DFT results

According to PET-OMAD-S (machine-learned potential), AgCu8In6Pd5Sn4 in Pm has a formation energy from the elements of -0.04 eV atom⁻¹.
According to r²SCAN, the (0001) surface of Ni3In in P63/mmc (10.4 Å film) has a specific surface energy of 1.61 J/m².
At the SCAN+rVV10 level, a (010)-oriented surface of InN3ScY in Pmmn (film 9.4 angstroms in thickness) shows an ionization potential of 4.00 eV.
According to PET-OMAD-S (machine-learned potential), Ir2LaZr2 in I4/mmm (remark: without LO-TO splitting) has a highest phonon wavenumber at q = 0 (without LO–TO splitting) of 220 cm⁻¹.
According to LDA, a neutral Ca vacancy in CaMgRh2Ge2 in C2/m (24-atom cell, from the pure elements) (remark: doubtful: it includes the strain energy of another functional's geometry) has a defect formation enthalpy ΔH_f of 3.82 eV.
According to r²SCAN, AsGe5Nb6Sc4 in Amm2 (widely separated impurity pair) has a density of states within about 0.4 eV of the Fermi energy of 0.499 states/eV per atom and a pair binding energy (negative = bound) of 0.000 eV.
According to r²SCAN, a Pt dopant on a Fe site in Al6Fe in Cmcm (1 out of 4) has a substitution energy of -1.18 eV.
At the HSE06 level, an As dopant on a Ge site in Al6FeGe2 in P31m (1 out of 12) shows a substitution energy of -0.46 eV.
At the MVS level, a (001)-oriented surface of HfIn2O5 in Cmcm (film 5.4 angstroms in thickness) shows a calculated band gap E_g of 2.42 eV.
According to HSE06, a (10-11)-oriented surface of AlGa8Ni6 in R-3 (film 11.1 angstroms in thickness) has a calculated band gap E_g of 0.00 eV.
According to HSEsol, C6Hf2W3Zr in C2/m has a density of states within about 0.4 eV of the Fermi energy of 0.226 states/eV per atom.
According to SOGGA, CoNi2Si3V3 in P3m1 has a density of states within about 0.2 eV of the Fermi energy of 0.828 states/eV per atom.
At the HSE06 level, Au8Hf3In4Zr5 in Amm2 shows a formation energy from the elements of -0.55 eV atom⁻¹.
At the PBEsol level, Ga3N2P in Cmc2_1 shows a formation energy from the elements of -0.41 eV atom⁻¹.
At the r²SCAN level, a (11-20)-oriented surface of AgCl6CsTe in P312 (film 6.9 angstroms in thickness) shows an ionization potential of 6.67 eV.
At the PBEsol level, the (100) surface of FrLiZnPo2 in I-4m2 (9.1 Å film) shows a conduction band minimum below the vacuum level of 3.30 eV.
According to r²SCAN+D3(BJ), a neutral P vacancy (site 2 of 2) in AsGa7P6 in R3 (simulation box of 28 atoms) (remark: doubtful: a missing or small moment may come from starting with too little spin, or none) has a calculated ε(lowest unoccupied) − ε(highest occupied) of 0.000 eV.
At the PBEsol level, the (100) surface of Pt4Cu3Al in C2/m (7.9 Å film) (remark: doubtful) shows a density of states within about 0.2 eV of the Fermi energy of 0.581 states/eV per atom.
At the N12-SX level, InSe3Y in P3m1 shows a conduction-band effective mass of 0.19 m₀.
According to r²SCAN+SOC, a (10-10)-oriented surface of Cu2Pt3 in P-3m1 (film 9.4 angstroms in thickness) has a density of states within about 0.2 eV of the Fermi energy of 0.842 states/eV per atom.
According to PBEsol, a neutral Sb vacancy (2-fold site) in Sb2SeTe2 in Pnma (simulation box of 40 atoms) has an average outward breathing displacement of the defect's nearest neighbours of -1.210 Å and a maximum atomic displacement in the host lattice of 1.210 Å.
According to PET-OMat-S (machine-learned potential), a neutral Pt vacancy (site 2 of 4) in InPt9Zn2 in P4/mmm (24-atom host supercell, chemical potentials taken from the elemental phases) has a defect formation enthalpy ΔH_f of 1.09 eV.
According to PBEsol, a (100)-oriented surface of EuKO3Pd in C2/m (film 12.6 angstroms in thickness) has a max. atomic spin moment m_s of 6.208 μ_B.
According to r²SCAN+rVV10, SSeZr in P2/m has a hole effective mass (harmonic mean over directions) of 0.640 m₀.
According to PET-OMat-S+D3(BJ) (machine-learned potential), the (100) surface of Al3B2As5 in Imm2 (5.6 Å film) has a specific surface energy of 1.03 J/m².
At the PBEsol level, Hf3PbZn2 in P4/mmm shows a volume per atom of 19.2 Å³/atom.
According to HSE06, InB5N4As2 in Cm has a calculated width of the largest electronic gap close to E_F of 0.744 eV and a calculated ε(lowest unoccupied) − ε(highest occupied) of 0.744 eV.
At the HSE06 level, the (001) surface of AgFeO2 in C2/c (5.0 Å film) (remark: doubtful) shows a conduction band minimum below the vacuum level of 3.95 eV.
At the LDA level, a two-dimensional structure of Br3NaSn in Cmc2_1 (2 monolayers) shows a conduction band minimum below the vacuum level of 4.35 eV.
According to HSE06, the (110) surface of TiTaMoAl in P4mm (6.9 Å film) (remark: doubtful: it includes the strain energy of another functional's geometry) has a specific surface energy of 2.51 J/m².
At the HSE06 level, a Pt dopant on a Rh site in CuRhS4Si in Imma (1 out of 4) shows a calculated width of the largest electronic gap close to E_F of 1.218 eV and a calculated ε(lowest unoccupied) − ε(highest occupied) of 0.000 eV.
According to PBEsol, a Hg dopant on an In site (10-fold site) in In3Zn2 in P6_3/mmc (1 out of 18) has a density of states within about 0.4 eV of the Fermi energy of 0.370 states/eV per atom.